clean (0001) surface of hexagonal La2O3, C atom (in C3H9Si; bonded to 3 H and Si; one of 3 alike) of reacted SiHMe3 (split into C3H9Si (on O) and H (on La)), at a coverage of 0.83/nm²; r²SCAN ΔSCF on r²SCAN+rVV10 geometries (remark: not checked against measurements; other products may be lower); initial-state part of the C 1s shift (relative to C bonded to 3 H and Si in gaseous SiHMe3): 0.19 eV
clean W(110), C atom (bonded to H, 2 C and Ru; one of 5 alike) of intact adsorbed RuCpEt(CO)2, at a coverage of 0.88/nm²; r²SCAN ΔSCF on r²SCAN+rVV10 geometries (remark: not checked against measurements); initial-state part of the C 1s shift (relative to C bonded to H, 2 C and Ru in gaseous RuCpEt(CO)2, after adding the adsorbate-free surface's work function): 1.04 eV
bare Ge(100) p(2×2) surface with tilted dimers, C atom (bonded to H and 2 C; one of 2 alike) of intact adsorbed MgCp2, at a coverage of 0.78/nm²; r²SCAN ΔSCF on r²SCAN+rVV10 geometries (remark: not checked against measurements; partly dissociated, with a bond stretched by over 18%); C 1s initial-state shift with respect to C bound to H, 2 C and Mg in the gas-phase MgCp2 molecule: 1.10 eV